Crystal & Symmetry & Case & Method & Electronic density of states near the Fermi level (within about 0.2 eV) [states/eV per atom] \\
\hline
SnHgSeTe & R3m & sheet, 4 layers & PBE+D3(BJ) & 0.172 \\
W2MoSi6 & C2/m & (100) surface, 15.6 Å film & DFT-LDA & 0.332 \\
W3ReS6Se2 & Cm, no. 8 & ultrathin sheet, 1 layer & WC & 0.383 \\
Hf2TiN3 (010) surface & Immm, no. 71 & 6.7 Å film & GGA-PBE & 0.359 \\